Simulation summary

tantalum molybdenum silicide (Ta$_2$MoSi$_6$) (C222, orthorhombic) by PBE => formation enthalpy -0.46 eV atom⁻¹